Relaxed structures from a DFT study of an As vacancy near the interface of Al2O3 on In-terminated InAs(001)

They can include metastable forms and reference structures, such as a clean host or a free molecule. Learned potentials proposed many of the starting structures, and made any amorphous part.

A periodic cell (Al62As39H2In48O104, charge -3), relaxed in r2SCAN:
255
Lattice="12.2171 0 0 0 12.2171 0 -0.1269 -0.2775 28.9809" pbc="T T T"
In 3.281 5.461 0.043
In 2.664 0.19 0.337
In 8.966 6.158 0.634
In 6.325 8.785 0.565
In 11.961 8.966 0.605
In 6.148 3.043 0.689
In 9.329 11.771 0.699
As 1.374 4.222 1.474
As 4.454 7.33 1.66
As 1.476 10.558 1.793
As 10.761 1.335 1.937
As 4.388 1.49 1.853
As 7.44 10.609 2.04
As 7.558 4.616 2.171
As 10.624 7.408 2.205
In 3.003 8.949 3.266
In 9.141 2.936 3.436
In 2.856 3.008 3.355
In 0.025 5.739 3.404
In 5.904 6.075 3.549
In 0.043 12.015 3.497
In 5.878 12.163 3.465
In 9.077 9.087 3.572
As 1.518 1.399 4.927
As 7.532 1.404 4.867
As 1.485 7.449 4.854
As 4.478 10.457 4.896
As 10.762 4.239 5.048
As 4.385 4.473 4.962
As 7.54 7.514 5.027
As 10.583 10.674 5.041
In 6.036 2.945 6.399
In 9.124 5.864 6.409
In 12.152 9.03 6.396
In 2.973 12.024 6.426
In 6.08 9.094 6.544
In 2.894 5.97 6.551
In 9.336 0.403 6.666
In 11.929 2.323 6.694
As 4.518 1.371 7.935
As 1.313 4.299 7.877
As 10.611 7.461 7.926
As 7.654 10.723 7.896
As 7.69 4.28 7.991
As 4.536 7.492 7.99
As 1.308 10.682 7.978
In 11.863 0.492 9.185
In 9.292 2.329 9.282
In 2.957 2.935 9.419
In 2.944 9.112 9.388
In 9.099 9.097 9.4
In 12.046 5.811 9.452
In 6.131 5.898 9.459
In 6.06 12.09 9.501
As 1.443 7.453 10.789
As 10.688 10.724 10.783
As 1.441 1.412 10.979
As 10.465 4.246 10.963
As 4.533 4.392 10.976
As 7.618 7.497 10.966
As 4.469 10.585 10.999
As 7.507 1.449 11.073
In -0.024 9.075 12.208
In 2.933 5.966 12.346
In 6.019 8.994 12.443
In 9.091 12.058 12.413
In 2.969 -0.046 12.514
In 12.094 2.855 12.518
In 9.123 5.94 12.509
In 5.985 2.914 12.64
As 10.838 7.512 13.801
As 4.382 7.491 13.892
As 1.401 10.552 13.915
As 7.495 10.619 13.922
As 1.431 4.45 13.966
As 10.651 1.217 14.15
As 4.442 1.372 14.229
As 7.477 4.534 14.178
In 9.238 9.125 15.104
In 8.78 2.575 15.347
In 3.165 3.274 15.502
In -0.007 5.988 15.487
In 2.934 9.142 15.457
In 5.735 5.99 15.598
H 8.285 7.695 15.702
In 12.013 11.663 15.655
In 5.901 11.862 15.686
O 7.213 1.313 16.007
O 4.709 10.085 16.136
O 11.004 9.891 16.247
O 4.012 4.99 16.5
O 10.887 5.169 16.743
O 6.364 7.548 16.908
O 1.382 6.695 17
O 1.154 0.082 17.218
O 3.745 7.687 17.185
Al 5.132 8.751 17.214
O 8.274 9.829 17.248
O 2.383 2.62 17.35
O 8.935 2.664 17.418
Al 3.026 6.069 17.542
Al 7.945 8.086 17.538
O 1.752 9.637 17.471
O 9.739 7.747 17.633
Al 7.267 1.35 17.767
O 11.471 1.847 17.836
O 8.152 5.344 17.848
Al 9.794 5.972 17.752
Al 10.755 9.197 17.835
Al 0.932 1.69 17.935
O 6.024 0.069 17.951
Al 1.363 8.076 18.117
Al 1.85 11.156 18.362
O 8.669 0.463 18.455
Al 8.662 10.953 18.514
Al 8.222 3.777 18.566
O 5.667 9.618 18.612
Al 9.983 1.762 18.713
O 6.732 2.784 18.737
O 10.427 10.661 18.791
O 12.013 8.457 18.894
O 3.413 11.51 18.916
Al 2.942 3.145 18.958
O 2.618 4.886 18.959
Al 5.088 11.241 18.984
O 7.547 7.73 19.282
O 5.519 5.126 19.436
O 2.386 7.377 19.366
O 10.036 5.889 19.496
O 1.61 2.136 19.616
O 9.218 3.055 19.868
Al 6.39 6.51 19.868
O 0.778 11.543 19.867
Al 5.804 3.541 20.043
O 8.032 10.231 19.951
O 4.24 2.641 20.077
Al 11.186 11.516 20.139
Al 6.566 9.16 20.175
O 10.61 0.939 20.314
Al 1.953 5.726 20.425
O 0.231 6.174 20.35
O 5.277 7.815 20.365
O 11.562 3.389 20.524
Al 11.139 5.033 20.545
Al 11.645 7.824 20.537
Al 3.568 7.917 20.552
O 5.544 10.796 20.763
Al 9.086 6.605 20.856
O 9.897 8.159 20.956
Al 0.868 2.821 21.062
O 7.475 6.069 21.224
O 2.992 9.436 21.224
Al 1.532 -0.034 21.397
Al 10.103 2.396 21.376
Al 8.93 9.736 21.418
O 3.12 6.511 21.513
O 10.605 10.541 21.51
O 3.291 0.099 21.608
Al 4.234 1.647 21.627
O 6.705 3.577 21.57
O 1.74 4.256 21.595
O 5.931 1.084 21.657
O 10.122 5.51 21.888
O 0.299 8.308 21.927
O 7.359 8.808 21.923
Al 4.085 10.669 21.926
O 0.833 1.418 22.119
Al 6.602 11.731 22.237
O 8.774 1.669 22.348
O 0.845 10.955 22.444
O 8.282 11.16 22.351
Al 1.655 9.354 22.471
Al 7.08 2.171 22.608
Al 7.093 5.134 22.696
O 3.832 2.705 22.914
O 10.973 2.987 22.966
O 5.294 5.155 23.006
Al 4.054 6.407 22.975
Al 11.423 10.774 23.081
O 4.837 7.922 23.179
O 5.368 10.928 23.172
Al 1.554 4.619 23.393
O 0.162 5.635 23.426
Al 6.549 8.155 23.371
Al 8.981 0.193 23.459
O 10.85 0.22 23.5
O 8.454 4.322 23.52
Al 10.466 4.954 23.598
O 3.012 10.422 23.586
Al 12.075 1.715 23.667
O 7.161 0.568 23.786
Al 0.035 7.453 23.809
O 1.794 8.25 23.792
Al 4.792 3.713 23.923
O 7.248 6.613 23.928
O 2.902 5.606 24.089
O 6.344 2.83 24.175
O 11.493 9.384 24.154
O 1.103 3.163 24.281
O 10.478 6.734 24.28
Al 4.267 11.318 24.446
O 4.482 0.695 25.036
O 6.581 9.057 24.966
O 8.933 11.329 24.963
Al 8.343 3.619 25.131
Al 2.619 9.202 25.052
O 0.599 0.933 25.244
Al 6.496 1.267 25.333
O 10.067 4.165 25.348
Al 7.49 10.45 25.541
O 4.496 4.421 25.557
Al 7.246 6.36 25.714
O 0.43 7.584 25.67
Al 3.597 6.005 25.784
O 3.49 7.826 25.794
O 4.222 10.168 25.773
O 8.191 1.996 25.893
Al 1.321 2.483 25.894
Al 11.959 9.28 25.895
Al 10.371 6.869 26.007
O 1.413 10.198 25.974
Al 5.148 8.459 26.118
O 7.234 4.603 26.157
O 6.444 11.716 26.211
O 5.624 6.76 26.297
O 11.364 10.926 26.426
Al 0.653 11.804 26.42
O 8.658 7.072 26.458
Al 4.104 1.35 26.639
Al 9.683 11.172 26.584
O 5.652 2.188 26.708
O 2.765 2.334 26.757
Al 5.661 3.964 26.785
O 10.662 8.423 26.841
Al 10.918 4.052 26.879
O 8.408 9.955 26.947
O 0.21 3.173 27.036
O 11.433 5.74 26.994
O 2.374 5.693 27.057
Al 0.806 6.62 27.117
Al 5.127 10.946 27.131
Al 8.727 1.798 27.628
O 4.05 -0.068 27.746
O 9.454 0.197 27.744
O 5.535 9.339 27.69
Al 9.093 8.559 27.764
O 10.084 2.889 27.916
O 0.94 0.369 27.992
H 9.272 5.114 28.144
O 5.025 4.264 28.395
O 0.931 7.59 28.511
O 7.517 1.716 28.827
In 11.978 2.089 28.864
O 7.994 7.713 28.903
O 10.051 9.685 28.954

A periodic cell (Al62As39H2In48O104, charge -2, net moment 1 μB), relaxed in r2SCAN:
255
Lattice="12.2171 0 0 0 12.2171 0 -0.1269 -0.2775 28.9809" pbc="T T T"
In 3.284 5.457 0.046
In 2.687 0.191 0.335
In 6.324 8.762 0.539
In 8.952 6.138 0.581
In 11.955 8.995 0.565
In 6.136 3.019 0.658
In 9.292 11.792 0.684
As 1.392 4.198 1.471
As 4.454 7.326 1.662
As 1.502 10.548 1.765
As 10.757 1.332 1.925
As 4.397 1.482 1.883
As 7.424 10.595 2.029
As 7.531 4.613 2.135
As 10.63 7.388 2.131
In 0.068 5.771 3.329
In 3.019 8.952 3.264
In 2.856 3 3.379
In 9.132 2.954 3.377
In 0.077 12.015 3.443
In 5.895 6.06 3.543
In 9.058 9.029 3.489
In 5.902 12.152 3.484
As 1.509 7.436 4.85
As 7.59 1.399 4.871
As 10.728 4.334 4.94
As 4.455 10.483 4.917
As 10.644 10.57 4.915
As 1.468 1.408 4.952
As 4.417 4.441 4.984
As 7.526 7.517 5.015
In 6.079 2.913 6.42
In 9.119 5.882 6.391
In 12.173 9.01 6.391
In 2.937 12.042 6.448
In 9.479 0.254 6.472
In 11.75 2.408 6.544
In 2.893 5.931 6.547
In 6.088 9.119 6.531
As 1.253 4.247 7.848
As 4.52 1.366 7.932
As 10.615 7.46 7.915
As 7.72 10.751 7.869
As 7.753 4.253 8
As 4.535 7.498 7.978
As 1.243 10.719 7.998
In 11.675 0.337 9.376
In 2.917 2.908 9.394
In 12.086 5.841 9.429
In 6.125 5.873 9.449
In 2.946 9.145 9.382
In 9.076 9.059 9.387
In 9.433 2.524 9.478
In 6.1 12.104 9.468
As 1.479 7.459 10.783
As 4.517 4.359 10.944
As 10.617 10.596 10.899
As 1.389 1.383 10.95
As 7.562 1.447 11.048
As 7.593 7.483 10.961
As 4.494 10.611 10.976
As 10.565 4.363 11.071
In 2.962 5.957 12.34
In 0.018 9.023 12.267
In 6.005 8.997 12.442
In 2.957 -0.05 12.495
In 9.069 12.047 12.47
In 12.133 2.843 12.57
In 5.999 2.912 12.612
In 9.091 5.983 12.564
As 10.836 7.511 13.847
As 4.382 7.494 13.892
As 1.413 10.555 13.93
As 7.468 10.609 13.946
As 1.462 4.458 13.976
As 10.651 1.214 14.164
As 4.444 1.378 14.195
As 7.46 4.529 14.179
In 9.226 9.134 15.137
In 8.773 2.577 15.351
In 3.192 3.282 15.511
In 0.001 5.971 15.504
In 2.932 9.133 15.484
In 5.732 6 15.612
H 8.279 7.685 15.695
In 12.013 11.659 15.676
In 5.878 11.874 15.694
O 7.196 1.322 16.002
O 4.71 10.09 16.135
O 11.006 9.891 16.259
O 4.018 5.002 16.512
O 10.898 5.144 16.752
O 6.37 7.55 16.915
O 1.384 6.704 16.998
O 1.163 0.077 17.217
O 3.755 7.697 17.161
Al 5.145 8.76 17.217
O 2.39 2.615 17.34
O 8.29 9.812 17.258
O 8.925 2.663 17.414
O 1.746 9.634 17.476
Al 3.029 6.086 17.56
O 9.748 7.735 17.627
Al 7.951 8.067 17.557
Al 9.799 5.96 17.747
Al 7.257 1.354 17.766
O 11.464 1.826 17.817
O 8.152 5.343 17.823
Al 10.749 9.195 17.848
O 6.01 0.076 17.945
Al 0.928 1.688 17.922
Al 1.348 8.077 18.125
O 8.659 0.461 18.445
Al 1.848 11.152 18.372
Al 8.662 10.951 18.52
Al 8.211 3.78 18.561
O 5.681 9.625 18.613
Al 9.977 1.759 18.706
O 6.72 2.789 18.733
O 10.425 10.664 18.797
O 12.009 8.463 18.912
O 3.412 11.498 18.924
Al 2.939 3.14 18.956
O 2.612 4.88 18.954
Al 5.088 11.243 18.99
O 2.404 7.367 19.341
O 7.553 7.719 19.297
O 5.517 5.13 19.437
O 10.021 5.882 19.492
O 1.6 2.13 19.597
O 9.203 3.048 19.859
Al 6.381 6.512 19.888
O 0.776 11.537 19.873
Al 5.797 3.543 20.047
O 8.033 10.229 19.955
O 4.231 2.644 20.085
Al 11.184 11.517 20.146
Al 6.566 9.164 20.186
O 10.605 0.94 20.308
O 0.228 6.181 20.345
Al 1.946 5.716 20.419
O 5.27 7.824 20.36
O 11.548 3.393 20.498
Al 11.134 5.04 20.541
Al 11.645 7.83 20.558
Al 3.561 7.919 20.553
Al 9.076 6.612 20.85
O 5.542 10.798 20.766
Al 0.845 2.806 21.038
O 9.897 8.161 20.96
O 7.468 6.078 21.241
O 2.983 9.433 21.233
Al 1.533 -0.046 21.403
Al 10.092 2.399 21.365
Al 8.927 9.739 21.427
O 3.104 6.512 21.509
O 10.607 10.54 21.519
O 3.29 0.098 21.619
Al 4.224 1.654 21.641
O 6.698 3.586 21.574
O 1.724 4.24 21.572
O 5.922 1.091 21.662
O 10.116 5.518 21.883
O 7.356 8.811 21.931
Al 4.086 10.666 21.929
O 0.307 8.295 21.953
O 0.827 1.411 22.104
Al 6.599 11.741 22.243
O 8.768 1.676 22.345
O 8.278 11.168 22.351
Al 1.664 9.35 22.503
O 0.848 10.948 22.457
Al 7.075 2.181 22.608
Al 7.088 5.148 22.714
O 3.821 2.716 22.927
O 10.975 2.983 22.942
O 5.284 5.169 22.999
Al 4.04 6.415 22.972
Al 11.424 10.774 23.092
O 4.831 7.927 23.164
O 5.365 10.935 23.174
Al 1.521 4.59 23.359
O 0.146 5.623 23.409
Al 6.543 8.162 23.384
Al 8.98 0.203 23.456
O 10.851 0.223 23.499
O 8.458 4.332 23.521
Al 10.456 4.957 23.592
O 3.017 10.408 23.596
Al 12.071 1.709 23.653
O 7.158 0.58 23.788
Al 0.032 7.441 23.8
O 1.804 8.234 23.823
Al 4.789 3.733 23.922
O 7.24 6.622 23.958
O 2.859 5.582 24.054
O 6.337 2.847 24.174
O 11.504 9.381 24.164
O 1.079 3.15 24.271
O 10.48 6.736 24.283
Al 4.269 11.312 24.454
O 4.483 0.693 25.043
O 6.58 9.082 24.966
O 8.941 11.345 24.961
Al 8.35 3.626 25.13
Al 2.665 9.181 25.067
O 0.623 0.913 25.231
Al 6.494 1.285 25.333
O 10.079 4.151 25.337
Al 7.496 10.468 25.541
O 4.508 4.502 25.551
Al 3.448 5.96 25.744
O 0.402 7.544 25.677
Al 7.308 6.389 25.751
O 3.556 7.768 25.78
O 4.22 10.156 25.786
O 8.186 2.004 25.894
Al 1.313 2.472 25.881
Al 11.985 9.279 25.897
Al 10.432 6.894 26.012
O 1.437 10.166 25.991
O 7.257 4.617 26.157
Al 5.199 8.442 26.17
O 6.448 11.733 26.215
O 11.386 10.93 26.416
Al 0.682 11.792 26.414
O 5.798 6.838 26.481
O 8.731 7.093 26.477
Al 4.104 1.384 26.629
Al 9.703 11.176 26.574
O 5.645 2.236 26.695
O 2.772 2.382 26.727
Al 5.669 4.025 26.781
Al 10.908 4.04 26.876
O 10.713 8.439 26.887
O 8.427 9.959 26.935
O 0.192 3.145 27.026
O 11.415 5.725 27.035
O 2.31 5.657 27.06
Al 5.123 10.972 27.129
Al 0.773 6.607 27.151
Al 8.72 1.793 27.622
O 4.053 -0.032 27.742
O 9.473 0.204 27.734
O 5.528 9.384 27.721
Al 9.11 8.564 27.76
O 10.069 2.891 27.926
O 0.967 0.367 27.984
H 9.177 5.065 28.093
O 5.014 4.265 28.397
O 0.951 7.591 28.526
O 7.514 1.668 28.83
In 11.964 2.063 28.842
O 8.018 7.729 28.917
O 10.044 9.716 28.959

A periodic cell (Al62As39H2In48O104, charge -1), relaxed in r2SCAN:
255
Lattice="12.2171 0 0 0 12.2171 0 -0.1269 -0.2775 28.9809" pbc="T T T"
In 3.273 5.457 0.046
O 10.186 9.96 0.008
In 2.673 0.184 0.346
In 6.334 8.763 0.531
In 11.956 8.971 0.626
In 6.168 3.024 0.655
In 9.008 6.209 0.717
In 9.308 11.781 0.664
As 1.336 4.218 1.468
As 4.455 7.332 1.646
As 1.436 10.594 1.841
As 10.744 1.332 1.936
As 4.398 1.502 1.874
As 7.444 10.608 2.021
As 7.588 4.579 2.178
As 10.634 7.471 2.326
In 2.992 8.953 3.225
In 2.824 3.019 3.334
In 0.027 5.712 3.434
In 5.911 12.163 3.442
In 9.179 2.92 3.468
In 5.919 6.06 3.501
In -0.008 12.061 3.549
In 9.061 9.189 3.629
As 1.469 7.473 4.84
As 4.498 10.45 4.844
As 7.532 1.418 4.911
As 4.357 4.496 4.914
As 1.517 1.416 4.972
As 7.552 7.511 4.987
As 10.797 4.175 5.141
As 10.533 10.795 5.19
In 5.961 2.969 6.357
In 9.152 5.894 6.37
In 12.124 9.025 6.382
In 3.049 12.025 6.376
In 2.928 6.031 6.498
In 6.04 9.036 6.476
In 8.987 0.27 6.876
In -0.002 2.496 6.884
As 4.53 1.369 7.936
As 7.553 4.427 7.882
As 10.619 7.458 7.923
As 1.467 10.557 7.883
As 1.46 4.429 7.988
As 4.54 7.495 7.988
As 7.509 10.576 8.005
In -0.017 0.276 9.006
In 8.979 2.487 9.043
In 2.997 9.065 9.438
In 9.134 9.066 9.432
In 3.033 2.935 9.473
In 12.035 5.835 9.486
In 6.102 5.954 9.495
In 5.991 12.074 9.559
As 10.732 10.782 10.691
As 10.438 4.157 10.841
As 1.447 7.454 10.811
As 1.451 1.4 10.949
As 7.535 1.436 11.023
As 4.567 4.41 11.012
As 7.636 7.498 10.987
As 4.45 10.566 11.062
In -0.007 9.122 12.193
In 2.929 5.959 12.378
In 9.141 12.071 12.382
In 12.063 2.823 12.479
In 9.133 5.88 12.47
In 6.048 8.996 12.492
In 2.943 -0.047 12.55
In 6.034 2.92 12.641
As 10.841 7.501 13.727
As 1.41 4.42 13.935
As 4.389 7.491 13.895
As 1.391 10.551 13.943
As 7.539 10.647 13.906
As 10.656 1.209 14.145
As 4.461 1.383 14.203
As 7.504 4.529 14.18
In 9.239 9.095 15.097
In 8.789 2.566 15.355
In 3.165 3.281 15.497
In -0.003 5.996 15.457
In 2.933 9.128 15.488
In 5.742 5.993 15.608
H 8.275 7.68 15.645
In 11.996 11.654 15.686
In 5.906 11.863 15.688
O 7.204 1.319 15.998
O 4.732 10.084 16.106
O 10.998 9.864 16.233
O 4.004 5.003 16.483
O 10.883 5.172 16.694
O 6.387 7.551 16.894
O 1.383 6.714 16.964
O 3.769 7.694 17.141
O 1.157 0.069 17.209
Al 5.157 8.758 17.201
O 2.383 2.611 17.328
O 8.29 9.811 17.251
O 8.929 2.662 17.412
Al 3.025 6.089 17.547
O 1.746 9.628 17.461
O 9.733 7.728 17.608
Al 7.947 8.075 17.569
Al 9.79 5.952 17.725
Al 7.254 1.351 17.765
O 11.456 1.812 17.8
O 8.145 5.331 17.801
Al 10.731 9.191 17.834
O 6.011 0.067 17.932
Al 0.922 1.682 17.916
Al 1.332 8.073 18.111
O 8.655 0.459 18.443
Al 1.845 11.146 18.366
Al 8.658 10.95 18.515
Al 8.207 3.777 18.558
O 5.685 9.619 18.602
Al 9.975 1.754 18.705
O 6.716 2.785 18.728
O 10.425 10.666 18.78
Al 2.934 3.137 18.948
O 2.608 4.878 18.938
O 11.996 8.459 18.896
O 3.412 11.49 18.908
Al 5.088 11.237 18.984
O 2.404 7.363 19.316
O 7.548 7.71 19.299
O 5.516 5.127 19.431
O 10.014 5.869 19.473
O 1.593 2.128 19.586
O 9.197 3.043 19.856
Al 6.371 6.51 19.897
O 8.032 10.222 19.949
O 0.775 11.531 19.865
Al 5.793 3.54 20.046
O 4.224 2.644 20.082
Al 11.182 11.512 20.138
Al 6.561 9.163 20.188
O 10.605 0.937 20.303
O 0.225 6.18 20.331
Al 1.942 5.709 20.41
O 5.262 7.825 20.357
O 11.543 3.391 20.485
Al 11.13 5.038 20.53
Al 3.552 7.919 20.537
Al 11.641 7.83 20.551
Al 9.07 6.608 20.834
O 5.54 10.793 20.76
O 9.893 8.157 20.946
Al 0.838 2.802 21.029
O 7.463 6.079 21.244
O 2.979 9.431 21.225
Al 1.531 -0.05 21.397
Al 10.088 2.396 21.361
Al 8.923 9.735 21.424
O 3.097 6.513 21.497
O 10.605 10.535 21.512
O 3.288 0.095 21.611
Al 4.221 1.653 21.64
O 6.692 3.586 21.574
O 1.72 4.235 21.564
O 5.919 1.091 21.66
O 10.114 5.519 21.872
O 0.305 8.293 21.945
O 7.352 8.81 21.933
Al 4.083 10.663 21.925
O 0.826 1.408 22.098
Al 6.596 11.742 22.243
O 8.764 1.677 22.345
O 8.276 11.169 22.346
Al 1.661 9.346 22.496
O 0.846 10.945 22.451
Al 7.071 2.181 22.608
Al 7.084 5.15 22.717
O 3.824 2.711 22.933
O 10.976 2.981 22.934
O 5.278 5.172 22.998
Al 4.032 6.418 22.966
Al 11.423 10.769 23.086
O 4.83 7.927 23.167
O 5.362 10.935 23.171
Al 1.514 4.585 23.352
O 0.142 5.622 23.404
Al 6.541 8.161 23.389
Al 8.976 0.202 23.452
O 10.849 0.218 23.498
O 8.456 4.337 23.52
Al 12.07 1.704 23.647
Al 10.45 4.958 23.585
O 3.015 10.404 23.595
O 7.154 0.581 23.789
Al 0.034 7.438 23.8
O 1.808 8.227 23.814
Al 4.787 3.737 23.924
O 2.853 5.576 24.049
O 7.233 6.62 23.972
O 6.339 2.853 24.182
O 11.51 9.378 24.163
O 1.076 3.146 24.269
O 10.483 6.738 24.283
Al 4.266 11.309 24.453
O 6.583 9.081 24.975
O 8.935 11.342 24.959
O 4.486 0.686 25.057
Al 8.339 3.624 25.128
Al 2.665 9.174 25.061
O 0.627 0.906 25.232
Al 6.489 1.283 25.336
O 10.071 4.149 25.335
O 4.507 4.51 25.558
Al 7.497 10.465 25.556
Al 3.431 5.957 25.739
O 0.425 7.551 25.684
Al 7.307 6.388 25.767
O 3.561 7.762 25.779
O 4.222 10.153 25.786
O 8.181 2.001 25.896
Al 1.313 2.465 25.877
Al 11.989 9.276 25.896
Al 10.426 6.886 26.011
O 1.443 10.163 25.996
O 7.26 4.615 26.176
Al 5.201 8.441 26.176
O 6.452 11.734 26.229
O 11.391 10.925 26.418
Al 0.687 11.787 26.415
O 5.811 6.848 26.514
O 8.733 7.082 26.497
Al 4.1 1.384 26.639
Al 9.711 11.185 26.558
O 5.642 2.238 26.706
O 2.767 2.381 26.736
Al 5.665 4.03 26.789
Al 10.909 4.037 26.865
O 10.718 8.431 26.883
O 0.184 3.127 27.025
O 11.425 5.718 27.012
O 8.444 9.965 26.951
O 2.307 5.663 27.072
Al 5.117 10.975 27.128
Al 0.766 6.612 27.161
Al 8.72 1.79 27.617
O 9.504 0.211 27.731
O 5.527 9.392 27.729
O 4.04 -0.036 27.753
Al 9.122 8.556 27.763
O 10.053 2.905 27.925
O 0.959 0.36 27.997
H 9.367 5.149 28.264
O 5.017 4.263 28.416
O 0.924 7.557 28.571
O 7.524 1.639 28.836
In 11.939 2.057 28.832
O 8.034 7.732 28.94
